Calculated properties

Zn2Pt3 (R-3m, #166) by r2SCAN => DOS near EF (about ±0.2 eV) 0.696 states/eV per atom
Ag2TlSe2 (I4/mmm, #139), same cell size and shape as Cu2TlSe2 by PBEsol => DOS near EF (about ±0.2 eV) 0.498 states/eV per atom
CsCl-type YAs by MS2 => DOS near EF (about ±0.2 eV) 0.477 states/eV per atom, mean Fermi velocity ⟨vF⟩ 3.811 10⁵ m/s
HfFe4Ag (F-43m, #216) by LAK => DOS near EF (about ±0.2 eV) 0.372 states/eV per atom, spin polarization P close to the Fermi level -12.96 %, max. atomic spin moment ms 2.676 Bohr magnetons
SrPtCuGa2 (P4/nmm, #129), +1.5% isotropic strain within the (001) plane by OFR2 (remark: doubtful) => DOS near EF (about ±0.2 eV) 0.471 states/eV per atom
RhNi4 (I4/mmm, #139) by HSE12s => DOS near EF (about ±0.2 eV) 0.388 states/eV per atom, spin polarization P close to the Fermi level -44.62 %, max. atomic spin moment ms 1.298 Bohr magnetons
Au2Pb3 (P63/mmc, #194), +0.5% isotropic strain within the (0001) plane by HSE06 => DOS near EF (about ±0.2 eV) 0.447 states/eV per atom, strain energy per atom 0.215 meV/atom, average in-plane normal stress (+ tensile, − compressive) 0.234 GPa
HfVS4 (C2/m, #12), same cell size and shape as HfSnS4 by LAK => DOS near EF (about ±0.2 eV) 0.246 states/eV per atom, spin polarization P close to the Fermi level 84.22 %, max. atomic spin moment ms 1.200 Bohr magnetons